First-principles data

Crystal	Case	Theory	Remark	Result
bare Mo(110) surface	reaction MoO2Cl2 → MoOCl* + O* + Cl* (in which further bonds part too), 1.12 nm² supercell	RPBE//r²SCAN+rVV10	not checked against measurements; other bonds change too	reaction energy from the separated reactants to the adsorbed products -3.52 eV
C2(ads) → 2 C(ads) on Ru(0001)	-	optB88-vdW//rev-vdW-DF2	not checked against measurements	reaction energy for separately adsorbed reactants and products -0.73 eV